Simulation summary

r²SCAN+rVV10 gives the reaction N-H* + N-Ta(NH2)4* → (N)2Ta(NH2)3* + NH3 (condensation; following N-H* + TaCl5 → N-TaCl4* + HCl and then N-TaCl4* + NH3 → N-TaCl3(NH2)* + HCl and then N-TaCl3(NH2)* + NH3 → N-TaCl2(NH2)2* + HCl and then N-TaCl2(NH2)2* + NH3 → N-TaCl(NH2)3* + HCl and then N-TaCl(NH2)3* + NH3 → N-Ta(NH2)4* + HCl; the grafted Ta is bonded to one NH of the surface) on NH$_2$/NH-terminated β-Si$_3$N$_4$(0001) (6.0 and 6.0 nm⁻², respectively) (1.50 nm² cell) (remark: may be largely strain) a slab HOMO energy vs. vacuum after reaction (any gas-phase product removed) of -4.49 eV, an E$_{LUMO}$ − E$_{vac}$ of the slab after reaction, with any gaseous byproduct removed of -1.17 eV and a change in outward dipole moment per cell from the pre-reaction to the post-reaction surface (any gaseous product removed) of -0.10 e Å.
r²SCAN+rVV10 predicts that the etch step (*O)3Si(CH3) + HF(g) + H2O(g) → (*O)3SiF + CH4(g) + H2O(g) (HF replacing CH3, with H2O as the proton's relay) on α-cristobalite SiO2(101) with 4.9 Si-CH3 per nm² (1.63 nm² cell) has a slab HOMO energy vs. vacuum after reaction, with any gas-phase product removed of -7.53 eV, an E$_{LUMO}$ of the reacted slab (E$_{vac}$ = 0, any gas product removed) of -0.75 eV and a change in outward dipole moment per cell after the reaction step and removal of any gaseous product, relative to the surface before the step of -0.20 e Å.